Calculated properties

We ran r²SCAN+SOC on Mo3Se2S2Te2 [Cm] (pressurized to 3 GPa) and found that its calculated smallest direct gap is 1.135 eV.
We ran HSEsol on MgSnO2 [Imma] (keeping the CdSnO2 lattice) and found that its calculated smallest direct gap is 2.692 eV.
When C10H9N3 [P-1] (at 0.5 GPa) is calculated with DD-RSH-CAM, the calculated smallest direct gap is 5.192 eV.
When BaMg3Ge8O20 [Pm] is calculated with HSE06, the calculated smallest direct gap is 4.372 eV and the median energy of the optical transitions is 12.24 eV.
When Rb4TeSSe4 [Cm] ((100) in-plane biaxial strain of +2.4%) is calculated with HSE06, the calculated smallest direct gap is 1.774 eV.
When C18H10Te2 [P21/c] is calculated with DD-PBE0, the calculated smallest direct gap is 3.435 eV.
We ran HSE06 on Al2PSb [P3m1] (keeping the Ga2PSb lattice) and found that its calculated smallest direct gap is 0.951 eV.
When InGa3P2As2 [R3m] is calculated with HSE06, the calculated smallest direct gap is 1.010 eV.
When Tl2SeCl4Br2 [I4/mmm] is calculated with r2SCAN, the calculated smallest direct gap is 2.515 eV.
When Al5B2P2As5 [R3m] (+3% biaxial strain in (0001), no Poisson relaxation) is calculated with r2SCAN, the calculated smallest direct gap is 0.523 eV.
When carbon bisulfide [Pbcn] is calculated with r²SCAN+rVV10, the calculated smallest direct gap is 3.157 eV.
We ran rVV10 on C4H4N8O2 [P21/c] (-2.4% [001] uniaxial strain) and found that its calculated smallest direct gap is 2.141 eV.
We ran HSE06 on silver aluminium oxide [P63/mmc] ((11-20) in-plane biaxial strain of -1.2%) and found that its calculated smallest direct gap is 4.167 eV, its median energy of the optical transitions is 7.006 eV, its energy relative to the unstrained cell is 4.796 meV/atom and its mean in-plane stress, positive in tension is -5.553 GPa.
When elemental bromine [Cmce] is calculated with r²SCANh, the calculated smallest direct gap is 2.692 eV.
When In2Ga2P3As [Pm] (+1.5% biaxial strain in (001), no Poisson relaxation) is calculated with PBEsol, the calculated smallest direct gap is 0.162 eV.
We ran r²SCANh on MgHg2Te3 [Cmc21] and found that its calculated smallest direct gap is 1.184 eV.
We ran HSE06 on SnGe4S2Te3 [Cm] and found that its calculated smallest direct gap is 0.641 eV.
We ran HSE06 on Mg2Pb5S5Se2 [Cm] and found that its calculated smallest direct gap is 1.326 eV.
We ran LDA on Li4Ba2SrCaP4 [C2/m] and found that its calculated smallest direct gap is 0.890 eV.
Measurements on unstrained SnS2 (CdI2 type (C6), P-3m1) find a smallest direct gap of 2.88 eV (direct transition, optical absorption). When stannic sulfide [P21/c] ((100) in-plane biaxial strain of -3%) is calculated with rev-vdW-DF2, the calculated smallest direct gap is 1.356 eV.
We ran r2SCAN on Li2Ba2SbBi [P-6m2] (shear strain of +3% between the [0001] and [11-20] directions) and found that its calculated smallest direct gap is 1.149 eV.
When xenon(II) fluoride [I4/mmm] (+1.5% [001] uniaxial strain) is calculated with HSE06+D3, the calculated smallest direct gap is 4.818 eV and the hole mass (harmonic mean over directions) is 1.819 m_e.
When Cu2TlIn5P4S4 [I-42m] is calculated with HSE06, the calculated smallest direct gap is 0.899 eV.
When MgHg4Zn3Se8 [P3m1] (on the lattice of MgHg4Zn3S8) is calculated with PBEsol+D3(BJ), the calculated smallest direct gap is 0.286 eV.